WPt3Te8 (Imm2, orthorhombic) by optB88-vdW => density of states within about 0.4 eV of the Fermi energy 0.667 states/eV per atom
Ge2Pb5C5 (P3m1, trigonal) by r2SCAN => density of states within about 0.4 eV of the Fermi energy 0.347 states/eV per atom
TaW2MoS8 (Pmm2, orthorhombic), [100], [001] shear strain component = +4.5% by r²SCAN+D3(BJ) => density of states within about 0.4 eV of the Fermi energy 0.202 states/eV per atom, strain energy per atom 10.11 meV/atom, shear stress τ 3.945 GPa
Hf2Ru2AsP (P-6), +1% biaxial strain in the (0001) plane by LDA => density of states within about 0.4 eV of the Fermi energy 0.526 states/eV per atom, strain energy per atom 3.158 meV/atom, average in-plane normal stress (+ tensile, − compressive) 3.432 GPa